Simulation summary

Crystal & Symmetry & Case & Functional & Remark & Result & expt. \\
\hline
Mg2ZnN2 & No. 139 & temperature: 300, grain: 20 & Boltzmann equation in PBEsol & - & mean lattice thermal conductivity at 300 K by the Boltzmann equation in PBEsol 16.71 W/(m K); lattice thermal conductivity in its worst direction at 300 K by the Boltzmann equation in PBEsol 15.36 W/(m K); ratio of the best direction's lattice thermal conductivity to the worst's at 300 K by the Boltzmann equation in PBEsol 1.26; mean width of the phonons, as a share of their frequency, at 300 K by the Boltzmann equation in PBEsol 1.47 %; share of the lattice thermal conductivity that is tunnelling between modes at 300 K by the Boltzmann equation in PBEsol 1.48 %; mean lattice thermal conductivity in grains of 20 nm at 300 K by the Boltzmann equation in PBEsol 6.77 W/(m K) & - \\
olivine-type Ca2GeO4 & - & temperature: 300 & Boltzmann equation in PBEsol & - & mean lattice thermal conductivity at 300 K by the Boltzmann equation in PBEsol 6.23 W/(m K); lattice thermal conductivity in its worst direction at 300 K by the Boltzmann equation in PBEsol 4.57 W/(m K); ratio of the best direction's lattice thermal conductivity to the worst's at 300 K by the Boltzmann equation in PBEsol 1.56; mean width of the phonons, as a share of their frequency, at 300 K by the Boltzmann equation in PBEsol 1.76 %; share of the lattice thermal conductivity that is tunnelling between modes at 300 K by the Boltzmann equation in PBEsol 6.15 % & Ca2GeO4 (cunyite, Pnma): thermal conductivity = 0.03 W/(cm K) (298 K, Cr4+-doped laser crystal) \\
Cd4BeTe5 & No. 82 & temperature: 300 & Boltzmann equation in PBEsol & - & mean lattice thermal conductivity at 300 K by the Boltzmann equation in PBEsol 3.90 W/(m K); lattice thermal conductivity in its worst direction at 300 K by the Boltzmann equation in PBEsol 3.55 W/(m K); ratio of the best direction's lattice thermal conductivity to the worst's at 300 K by the Boltzmann equation in PBEsol 1.15; mean width of the phonons, as a share of their frequency, at 300 K by the Boltzmann equation in PBEsol 1.46 %; share of the lattice thermal conductivity that is tunnelling between modes at 300 K by the Boltzmann equation in PBEsol 2.21 % & - \\
hexagonal La2O2S & P-3m1 & temperature: 300 & Boltzmann equation in PBEsol & - & mean lattice thermal conductivity at 300 K by the Boltzmann equation in PBEsol 11.03 W/(m K); lattice thermal conductivity in its worst direction at 300 K by the Boltzmann equation in PBEsol 8.74 W/(m K); ratio of the best direction's lattice thermal conductivity to the worst's at 300 K by the Boltzmann equation in PBEsol 1.39; mean width of the phonons, as a share of their frequency, at 300 K by the Boltzmann equation in PBEsol 1.71 %; share of the lattice thermal conductivity that is tunnelling between modes at 300 K by the Boltzmann equation in PBEsol 1.12 % & thermal conductivity = 0.05 W/(cm K) (hexagonal, single crystal) \\
scheelite ZrGeO4 & - & temperature: 300 & Boltzmann equation in PBEsol & - & mean lattice thermal conductivity at 300 K by the Boltzmann equation in PBEsol 11.37 W/(m K); lattice thermal conductivity in its worst direction at 300 K by the Boltzmann equation in PBEsol 8.44 W/(m K); ratio of the best direction's lattice thermal conductivity to the worst's at 300 K by the Boltzmann equation in PBEsol 1.52; mean width of the phonons, as a share of their frequency, at 300 K by the Boltzmann equation in PBEsol 1.30 %; share of the lattice thermal conductivity that is tunnelling between modes at 300 K by the Boltzmann equation in PBEsol 4.00 % & - \\
Sc3CrO6 & R-3 & temperature: 300, grain: 20 & Boltzmann equation in PBEsol & without scattering by spins & mean lattice thermal conductivity at 300 K by the Boltzmann equation in PBEsol 17.03 W/(m K); lattice thermal conductivity in its worst direction at 300 K by the Boltzmann equation in PBEsol 15.70 W/(m K); ratio of the best direction's lattice thermal conductivity to the worst's at 300 K by the Boltzmann equation in PBEsol 1.13; mean lattice thermal conductivity in grains of 20 nm at 300 K by the Boltzmann equation in PBEsol 5.76 W/(m K) & - \\
Ag2CdSiTe4 & No. 121 & temperature: 300 & Boltzmann equation in PBEsol & - & mean lattice thermal conductivity at 300 K by the Boltzmann equation in PBEsol 1.21 W/(m K); lattice thermal conductivity in its worst direction at 300 K by the Boltzmann equation in PBEsol 1.10 W/(m K); ratio of the best direction's lattice thermal conductivity to the worst's at 300 K by the Boltzmann equation in PBEsol 1.15; mean width of the phonons, as a share of their frequency, at 300 K by the Boltzmann equation in PBEsol 4.01 %; share of the lattice thermal conductivity that is tunnelling between modes at 300 K by the Boltzmann equation in PBEsol 7.09 % & - \\
ZrPtSn & F-43m & temperature: 300 & Boltzmann equation in PBEsol & - & mean lattice thermal conductivity at 300 K by the Boltzmann equation in PBEsol 16.88 W/(m K); lattice thermal conductivity in its worst direction at 300 K by the Boltzmann equation in PBEsol 16.88 W/(m K); ratio of the best direction's lattice thermal conductivity to the worst's at 300 K by the Boltzmann equation in PBEsol 1.00; mean width of the phonons, as a share of their frequency, at 300 K by the Boltzmann equation in PBEsol 0.36 %; share of the lattice thermal conductivity that is tunnelling between modes at 300 K by the Boltzmann equation in PBEsol 0.38 % & - \\